scalar-relativistic r2SCAN predicts that a pair of neutral Na and Sc atoms in vacuum (lowest state found, E_int/Vnn, with Vnn the nuclear repulsion energy) (remark: not checked against measurements) has a screening function Φ(R = 2.6 Å) of -8.79e-05 and a screening function Φ(R = 2.8 Å) of -0.000211.

scalar-relativistic r2SCAN predicts that a free pair of neutral neon atoms (lowest state found, E_int/Vnn, with Vnn the nuclear repulsion energy) (remark: this method missed its lab check on noble gases' repulsion below 80 eV) has a screening function Φ(R = 1.4 Å) of 0.00582, a screening function Φ(R = 1.5 Å) of 0.00391, a screening function Φ(R = 1.6 Å) of 0.00261, a screening function Φ(R = 1.8 Å) of 0.00113, a screening function Φ(R = 2 Å) of 0.000462 and a screening function Φ(R = 2.2 Å) of 0.000170.